{"compound": "AuCu5Sn6", "space_group": "C2/m", "system": "+2.25% shear strain between [001] and [010]", "method": "PET-MAD-S 1.6 (machine-learned potential)", "E_strain [meV/atom]": 0.683, "shear component of the stress tensor [GPa]": 0.488}